First-principles data

TASK predicts that an O vacancy near the interface of orthorhombic Hf0.5Zr0.5O2(100) on amorphous SiO2 (5.7 Å into the amorphous SiO2 from interface 1, at a site bonded to 2 Si) (remark: one site in one model; shallow levels aren't counted; includes a wider rearrangement of the stack) has a stable charge with the Fermi level at the VBM of orthorhombic Hf0.5Zr0.5O2 of 2 e and a stable charge with the Fermi level at the CBM of orthorhombic Hf0.5Zr0.5O2 of 0.00 e.